an O vacancy near the interface of amorphous Al2O3 on amorphous SiO2 (4.1 Å into the amorphous Al2O3 from interface 2, at a site bonded to 3 Al) was studied in HSE06 (remark: one site in one model; a metastable level; includes a wider rearrangement of the stack; the carrier is trapped on other atoms nearby; this method missed its lab check; includes rebonding), where its charge transition level above the a-Al2O3 VBM for +1 → 0, at the fixed geometry of the initial charge state equals 5.90 eV, its energy gained by relaxing the defect in charge state 0 from the geometry of charge state +1 equals 1.84 eV, its charge transition level above the a-Al2O3 VBM for 0 → +1, at the fixed geometry of the initial charge state equals 1.09 eV, its energy gained by relaxing the defect in charge state +1 from the geometry of charge state 0 equals 2.97 eV and its configuration-coordinate difference ΔQ between the +1 and 0 charge states equals 22.4 amu^½ Å.